compound; symmetry; theory; result
cesium lithium bismuth bromide Cs2LiBiBr6; No. 225; r2SCAN+rVV10; "mean Bader charge (Cs) 0.87 e; mean Bader charge (Li) 0.91 e; mean Bader charge (Bi) 1.54 e; mean Bader charge (Br) -0.70 e"
yttrium platinum silicide Y2Pt2Si; No. 15; r2SCAN meta-GGA; computed band gap 0.00 eV
Na3Y2MnS6; C2/m; r2SCAN meta-GGA; "mean Bader charge (Na) 0.86 e; mean Bader charge (Y) 2.03 e; mean Bader charge (Mn) 1.38 e; mean Bader charge (S) -1.34 e"
strontium nickel fluoride SrNi2F8; No. 5; r2SCAN+U; "elastic constant (C44) 46.4 GPa; elastic constant (C55) 40.0 GPa; elastic constant (C66) 18.2 GPa; elastic constant (C15) 7.3 GPa; elastic constant (C25) -0.2 GPa; elastic constant (C35) -4.2 GPa"